Calculated properties

We ran DFT-PBEsol on CaLaAuZn (F$\bar{4}$3m) and found that its density of electronic states g(E) within roughly 0.2 eV on either side of the Fermi level is 0.654 states/eV per atom, its average v$_{F}$ is 4.106 10⁵ m/s, its Hill shear modulus is 24.78 GPa, its E$_{VRH}$ is 65.14 GPa, its elastic modulus C$_{11}$ is 85.62 GPa and its elastic modulus C$_{12}$ is 44.87 GPa.

When the NbW$_{2}$Mo$_{4}$ (100) surface (I4mm) (4.7 Å thick film) is calculated with DFT-PBEsol, the density of electronic states g(E) within roughly 0.2 eV on either side of the Fermi level is 1.432 states/eV per atom.

When a (10-10) film of Mn3Ga (about 9 Å thick, with Al for the outermost Ga) is calculated with DFT (r2SCAN) (remark: doubtful), the density of electronic states g(E) within roughly 0.2 eV on either side of the Fermi level is 0.565 states/eV per atom, the spin polarization near E$_{F}$ is -10.96 % and the maximum site-projected spin moment is 3.166 Bohr magnetons.

When the Sc$_{6}$ZnAl$_{5}$ (010) surface (Cmmm) (14.2 Å thick film) is calculated with DFT (LDA), the density of electronic states g(E) within roughly 0.2 eV on either side of the Fermi level is 0.585 states/eV per atom.

When the AgSO$_{4}$ (100) surface (I$\bar{4}$) (11.7 Å thick film) is calculated with DFT-PBEsol, the density of electronic states g(E) within roughly 0.2 eV on either side of the Fermi level is 0.590 states/eV per atom.

We ran DFT-PBEsol on the (11-20) surface of Ti3NbC2N2 (R3m) (4.6 Å film) and found that its density of electronic states g(E) within roughly 0.2 eV on either side of the Fermi level is 0.491 states/eV per atom.

When the Mn$_{2}$CoAl$_{2}$B$_{2}$ (100) surface (Cmmm) (4.3 Å thick film) is calculated with DFT (r2SCAN), the density of electronic states g(E) within roughly 0.2 eV on either side of the Fermi level is 0.379 states/eV per atom, the spin polarization near E$_{F}$ is 14.65 % and the maximum site-projected spin moment is 3.264 Bohr magnetons.

We ran DFT-PBEsol on the Ti$_{2}$Bi (100) surface (I4/mmm) (4.1 Å thick film) and found that its density of electronic states g(E) within roughly 0.2 eV on either side of the Fermi level is 1.934 states/eV per atom.

When Ta$_{2}$Mo$_{5}$ (R$\bar{3}$m) is calculated with DFT-PBEsol, the density of electronic states g(E) within roughly 0.2 eV on either side of the Fermi level is 0.462 states/eV per atom, the Hill shear modulus is 113.3 GPa, the E$_{VRH}$ is 297.0 GPa, the elastic modulus C$_{11}$ is 407.2 GPa, the elastic modulus C$_{12}$ is 181.0 GPa and the elastic modulus C$_{13}$ is 198.7 GPa.

When the CuAl$_{5}$ (101) surface (P4/mmm) (10.9 Å thick film) is calculated with hybrid DFT (HSE06) (remark: doubtful), the density of electronic states g(E) within roughly 0.2 eV on either side of the Fermi level is 0.362 states/eV per atom.

We ran vdW-DF3-opt2 on a nanosheet of Ti$_{2}$PS$_{2}$ (R$\bar{3}$m) (N = 2 layers) and found that its density of electronic states g(E) within roughly 0.2 eV on either side of the Fermi level is 0.465 states/eV per atom.

When the Ti$_{3}$Ni$_{5}$ (110) surface (P4/mmm) (8.7 Å thick film) is calculated with WC, the density of electronic states g(E) within roughly 0.2 eV on either side of the Fermi level is 0.812 states/eV per atom.

When the Sc$_{2}$Ti$_{2}$CBi$_{2}$ (001) surface (I4/mmm) (7.4 Å thick film) is calculated with DFT-PBEsol, the density of electronic states g(E) within roughly 0.2 eV on either side of the Fermi level is 0.778 states/eV per atom.

We ran hybrid DFT (HSE06) on InBiS$_{2}$ (P2$_{1}$/m) and found that its density of electronic states g(E) within roughly 0.2 eV on either side of the Fermi level is 0.130 states/eV per atom.

We ran DFT (LDA) on the PdNi$_{5}$ (10$\bar{1}$0) surface (P$\bar{3}$m1) (4.4 Å thick film) and found that its density of electronic states g(E) within roughly 0.2 eV on either side of the Fermi level is 2.049 states/eV per atom, its spin polarization near E$_{F}$ is -80.08 % and its maximum site-projected spin moment is 0.832 Bohr magnetons.

When Hf$_{4}$AlC$_{2}$Te (P$\bar{6}$m2) is calculated with optB88-vdW, the density of electronic states g(E) within roughly 0.2 eV on either side of the Fermi level is 0.207 states/eV per atom.

We ran r2SCAN+SOC on the MgPd$_{2}$Cu (110) surface (Fm$\bar{3}$m) (6.4 Å thick film) and found that its density of electronic states g(E) within roughly 0.2 eV on either side of the Fermi level is 0.305 states/eV per atom.

We ran DFT-PBEsol on the NbRhCoGa (110) surface (F$\bar{4}$3m) (6.4 Å thick film) and found that its density of electronic states g(E) within roughly 0.2 eV on either side of the Fermi level is 0.782 states/eV per atom and its maximum site-projected spin moment is 0.000 Bohr magnetons.

We ran HSE03 on the Y$_{6}$Sb$_{5}$Se (010) surface (C2/m) (6.4 Å thick film) and found that its density of electronic states g(E) within roughly 0.2 eV on either side of the Fermi level is 0.494 states/eV per atom.

We ran HSEsol on a (101) slab of Ti$_{4}$SiBi$_{2}$ (thickness ≈ 9 Å, indices referred to the ordered cell) and found that its density of electronic states g(E) within roughly 0.2 eV on either side of the Fermi level is 0.640 states/eV per atom.

We ran DFT (r2SCAN) on the CoPtCu (100) surface (I4mm) (10.6 Å thick film) and found that its density of electronic states g(E) within roughly 0.2 eV on either side of the Fermi level is 0.714 states/eV per atom, its spin polarization near E$_{F}$ is -49.28 % and its maximum site-projected spin moment is 2.105 Bohr magnetons.

We ran vdW-DF3-opt2 on SrNiAgGe (P4/nmm) and found that its density of electronic states g(E) within roughly 0.2 eV on either side of the Fermi level is 0.650 states/eV per atom.

We ran hybrid DFT (HSE06) on the LuAuSi (11$\bar{2}$0) surface (P$\bar{6}$m2) (8.5 Å thick film) and found that its density of electronic states g(E) within roughly 0.2 eV on either side of the Fermi level is 0.381 states/eV per atom.

When the Ti$_{3}$MoC$_{3}$N (11$\bar{2}$0) surface (R3m) (4.5 Å thick film) is calculated with DFT (LDA), the density of electronic states g(E) within roughly 0.2 eV on either side of the Fermi level is 0.465 states/eV per atom.